Sc2HfTaC4 (P2/m) by r2SCAN -> width of the hyperbolic frequency range 0.00 eV, absorptive part ε_2 of the interband dielectric function averaged from 800 to 2500 nm 26